elementary step Mo(N(CH3)2)4(ads) → Mo(N(CH3)2)3(ads) + N(CH3)2(ads) on an Mo(321) surface precovered by 7.2 C per nm², surface cell area 1.67 nm²
functional: rev-vdW-DF2
remark: the surface itself rearranges
d_TS(Mo-N), breaking bond: 3.19 Å
imaginary frequency of the transition state (magnitude, rigid slab): 29 cm-1
net Bader charge of the adsorbate at the transition state: -0.10 e
ZPE correction to the forward barrier: -0.04 eV